Q: What does HSE06 give for an arsenic atom occupying a nitrogen lattice site (AsN) (next to 4 Sc and 2 Y) in InN6Sc3Y2 (space group P2/m, #10) (site fraction 1/12)?
A: The calculated maximum gap around the Fermi energy is 0.936 eV and the calculated E_gap (HOMO-LUMO) is 0.936 eV.